First-principles data

1. AtOU (space group No. 129): r2SCAN+rVV10 shifted to the HSE06 gap ordinary index n<sub>o</sub> at 589 nm (E ⊥ c) 2.86, refractive index along the c axis at 589 nm 2.90
2. CoIn<sub>2</sub>O<sub>6</sub>Sn (space group No. 146): r2SCAN+U shifted to the HSE06 gap ordinary index n<sub>o</sub> at 589 nm (E ⊥ c) 2.11, refractive index along the c axis at 589 nm 2.05
3. Ba<sub>3</sub>GeP<sub>4</sub> (space group No. 62): r2SCAN+rVV10 shifted to the HSE06 gap a-axis refractive index at 589 nm 3.96, n<sub>b</sub>(589 nm) 2.89, refractive index along the c axis at 589 nm 3.38
4. Ac<sub>3</sub>CeK<sub>3</sub>O<sub>8</sub> (space group No. 166): r2SCAN shifted to the HSE06 gap ordinary index n<sub>o</sub> at 589 nm (E ⊥ c) 1.86, refractive index along the c axis at 589 nm 1.73
5. Hf<sub>2</sub>O<sub>5</sub>Se<sub>2</sub>Y<sub>2</sub> (space group No. 139): r2SCAN shifted to the HSE06 gap ordinary index n<sub>o</sub> at 589 nm (E ⊥ c) 2.38, refractive index along the c axis at 589 nm 2.37
6. CaNiTi2O6 (space group C2/c): r2SCAN+U shifted to the HSE06 gap index of refraction at 589 nm for light polarized perpendicular to the ab-plane 2.03, n<sub>b</sub>(589 nm) 2.11, a-axis refractive index at 589 nm 2.13
7. Cs<sub>2</sub>F<sub>12</sub>Ga<sub>3</sub>K (space group No. 166): r2SCAN shifted to the HSE06 gap ordinary index n<sub>o</sub> at 589 nm (E ⊥ c) 1.45, refractive index along the c axis at 589 nm 1.46
8. BiCu3Se3 (space group R-3): r2SCAN shifted to the HSE06 gap ordinary index n<sub>o</sub> at 589 nm (E ⊥ c) 4.77, refractive index along the c axis at 589 nm 5.24
9. CaO<sub>8</sub>P<sub>2</sub>Si (space group No. 12): r2SCAN shifted to the HSE06 gap n<sub>b</sub>(589 nm) 1.64, n(589 nm) for E ⊥ bc 1.64, refractive index along the c axis at 589 nm 1.67
10. Br<sub>12</sub>La<sub>7</sub>Os (space group No. 148): r2SCAN+rVV10 shifted to the HSE06 gap ordinary index n<sub>o</sub> at 589 nm (E ⊥ c) 2.31, refractive index along the c axis at 589 nm 2.12
11. NiRbS<sub>3</sub>Y (space group No. 11): r2SCAN+rVV10 shifted to the HSE06 gap principal refractive index at 589 nm (30° from a) 2.09, RI at 589 nm (49° from the c axis) 2.50, n (λ = 589 nm, E at 10° to b) 3.76
12. CdClF<sub>2</sub>K (space group No. 123): r2SCAN shifted to the HSE06 gap ordinary index n<sub>o</sub> at 589 nm (E ⊥ c) 1.57, refractive index along the c axis at 589 nm 1.64
13. CsCrSe₂O₈ (space group P3̄, #147): r2SCAN shifted to the HSE06 gap ordinary index n<sub>o</sub> at 589 nm (E ⊥ c) 1.73, refractive index along the c axis at 589 nm 1.72
14. Ge<sub>3</sub>O<sub>9</sub>Sb<sub>2</sub> (space group No. 176): r2SCAN+rVV10 shifted to the HSE06 gap ordinary index n<sub>o</sub> at 589 nm (E ⊥ c) 1.92, refractive index along the c axis at 589 nm 1.86
15. CsHoCdTe3 (space group Cmcm): r2SCAN+rVV10 shifted to the HSE06 gap a-axis refractive index at 589 nm 2.89, n<sub>b</sub>(589 nm) 2.63, refractive index along the c axis at 589 nm 2.88
16. PdGa2I8 (space group C2/m): r2SCAN+rVV10 shifted to the HSE06 gap RI at 589 nm (28° from the c axis) 2.29, n<sub>b</sub>(589 nm) 2.82, principal refractive index at 589 nm (33° from a) 3.16